formula	symmetry	case	theory	remark	result
amorphous indium gallium zinc oxide with an atomic ratio of In:Ga:Zn = 3:1:1	-	Zn atom (bonded to 4 O; 3.27 Å from the defect) at interstitial H (charge -1; as a hydroxyl; nearest metals Ga at 2.4 Å, Ga at 2.4 Å, In at 3.0 Å, In at 3.0 Å and Zn at 3.3 Å)	r²SCAN	not checked against measurements; a learned potential made the glass; metals trap two of the electrons, and in HSE06 such forms are almost never as stable as charge +1; includes a lasting rearrangement of the glass; without the cell's charged background, about 0.2 eV higher per unit of positive charge; with the core hole its sign may differ	initial-state Zn 1s binding-energy shift (relative to its element's mean in the defect-free film) -0.13 eV; initial-state Zn 1s binding-energy shift (relative to the same atom without the defect) -0.06 eV
the reaction SiCl4* → SiCl3* + Cl* on Si-terminated IrSi(011) (axes b < a < c) precovered with 2.5 CH2CHCH2 per nm²	-	1.57 nm² cell	r2SCAN+rVV10//rev-vdW-DF2	the same calculation in rev-vdW-DF2 missed its lab check on clean surfaces' barriers; the barrier may be too high, as the path starts above the reactants' lowest state	activation barrier from the adsorbed reactant 1.61 eV; energy of the transition state relative to the gas-phase reactant 1.18 eV; energy of the transition state less that on the clean surface, both relative to the gas 0.89 eV
amorphous oxide of In and Zn in the atomic ratio 1:5	-	O atom (bonded to 1 In and 3 Zn at 1.91 to 2.22 Å) (the lower in coupling of 2 such), quenched structure 4, no defects	r²SCAN	such values missed their lab check; a learned potential made the glass	quadrupole coupling C_Q of ¹⁷O 2.41 MHz; field-gradient asymmetry η 0.70
(Zn, Sn)-codoped AlN in the rocksalt structure (25% and 25% of cation sites, respectively)	-	unstressed, disorder represented by a single Al$_{24}$Zn$_{12}$Sn$_{12}$N$_{48}$ quasirandom cell	DFT-LDA	not checked against measurements	lattice constant a 4.241 Å
non-crystalline In$_{2}$O$_{3}$	-	O atom (bonded to 5 In at 2.16 to 2.53 Å), quenched structure 5, no defects	HSE06 on r2SCAN geometries	such values missed their lab check; a learned potential made the glass	quadrupole coupling C_Q of ¹⁷O -1.59 MHz
the aqueous cleavage of the Si-Ge bond of Si(OH)2-Ge on an edge of a ten-atom cage cut from silicon and capped with H, as on a (100) face, with Si elsewhere (a cluster model of SiGe) by HF	-	3 further explicit waters, etchant at 1 mol/L, associative path	PBE0-D3(BJ)/SMD//B3LYP-D4	this method missed its lab check; in ωB97M-V/SMD it lies below a neighboring minimum, so is no barrier from that side	Gibbs energy of the second transition state relative to the separated reactants (Si-Ge breaks, 25 °C) 38.6 kJ/mol
gaseous SnF4(OH2)	-	name: aquatetrafluorotin	G0W0@ωB97X-D3(BJ)//ωB97X-D3(BJ)	not checked against measurements	binding energy of occupied level 2 (counted from the highest, with levels of like energy grouped) 15.0 eV; binding energy of occupied level 3 (counted from the highest, with levels of like energy grouped) 15.3 eV; binding energy of occupied level 4 (counted from the highest, with levels of like energy grouped) 16.5 eV; binding energy of occupied level 5 (counted from the highest, with levels of like energy grouped) 16.7 eV; binding energy of occupied level 6 (counted from the highest, with levels of like energy grouped) 17.7 eV; binding energy of occupied level 7 (counted from the highest, with levels of like energy grouped) 19.5 eV
a shorted capacitor of polar (Pca21) Hf0.5Zr0.5O2 (001) between VO2-ended SrVO3(001) electrodes	-	8 cation planes thick, ordered alloy, cubic perovskite SrVO3 strained to fit the film, abrupt single-domain model, polarization counted from cubic fluorite	r2SCAN+rVV10	the same calculation in HSE06 missed its lab check; the electrode is strained by up to 6.8%; an electrode reconstructed; sensitive to spin	hole barrier (interface that the polarization points toward) 1.72 eV
missing O atom near the interface of amorphous La$_{2}$O$_{3}$ with amorphous SiO$_{2}$	-	distance to interface 2 = 4.9 Å, in a-La$_{2}$O$_{3}$, La coordination number 4	r²SCAN	one site in one model; the glass itself may hold the carrier; the defect moves or rebonds away from this site; a lower structure may be missing; the same calculation in HSE06 missed its lab check	transition level above valence band of amorphous La2O3 (+2/+1) 3.20 eV
LiRh3	Imm2	(011) top surface, current along [100], single crystal with fully diffuse surfaces	r2SCAN + a Boltzmann size-effect model	not checked against measurements; its bulk resistivity comes from a calculation that missed its lab check	thin-film resistivity at 295 K (5 nm thick) 9.98 μΩ cm; thin-film resistivity at 295 K (10 nm thick) 8.76 μΩ cm; thin-film resistivity at 295 K (20 nm thick) 8.09 μΩ cm
alpha-aluminium oxide	No. 167	(Zr$_{\mathrm{Al}}$ + N$_{\mathrm{O}}$) complex, global-minimum configuration found for each charge state	HSE	not checked against measurements	relaxation volume (charge -1, Fermi level at the valence band top) 15.0 Å³; relaxation volume (charge -1, Fermi level at the conduction band bottom) 6.8 Å³
polar o-phase ZrO$_{2}$ (Pca21, No. 29) with anion-site fractions of 1.56% N and 1.56% H	-	Zr$_{32}$O$_{62}$NH cell at its equilibrium lattice parameters	DFT-LDA	not checked against measurements	Hill bulk modulus 226 GPa; Hill shear modulus 109 GPa
rutile TiO2	P42/mnm	Ru on Ti's site, charge +2, spin 1, about C2 symmetry, nucleus: Ti with 6 O at 1.83 to 2.12 Å, 3.04 Å from the atom with the most spin, mean of 2 alike	HSE	hardly checked against measurements for such a metal	principal ⁴⁷Ti hyperfine value (smallest in size) -4.13 MHz; principal ⁴⁷Ti hyperfine value (middle in size) -4.62 MHz; principal ⁴⁷Ti hyperfine value (largest in size) -6.63 MHz; core-polarization part of the isotropic ⁴⁷Ti hyperfine coupling 0.02 MHz
bare (110) surface of NiAl	-	ordered monolayer of the phosphonic acid C11H25O4P (R-PO(OH)2 → RPO3H* + ½ H2, R = 11-hydroxyundecyl), 4.33 molecules/nm², 1 per cell	optB88-vdW on rev-vdW-DF2 geometries	not checked against measurements	reaction energy per molecule (from the uncoated surface and the gas, negative if favourable) -3.86 eV
aqueous-phase oxidation of the Si-Si bond of Si(OH)$_{3}$-Si(OH)$_{3}$ (Si cluster model) by HO$_{2}$⁻	-	microsolvated by 3 additional H2O, etchant at 1 M, multistep oxidative route, not the lowest identified	r2SCAN-D4/SMD//B3LYP-D4	this method missed its lab check	Gibbs energy barrier at 25 °C (largest rise from the reactants or any minimum reached first) 25.3 kJ/mol
amorphous oxide of In and Ga in the atomic ratio 2:1	-	O atom (bonded to 4 In; 3.77 Å from the defect) at an O vacancy (charge 0; the missing O was bonded to 3 In and 1 Ga; nearest metals In at 2.0 Å, In at 2.1 Å, In at 2.1 Å, Ga at 2.3 Å and Ga at 4.0 Å)	r²SCAN	not checked against measurements; a learned potential made the glass; it may ionize in a larger cell; with the core hole its sign may differ	initial-state O 1s binding-energy shift (relative to its element's mean in the defect-free film) -0.16 eV; initial-state O 1s binding-energy shift (relative to the same atom without the defect) -0.05 eV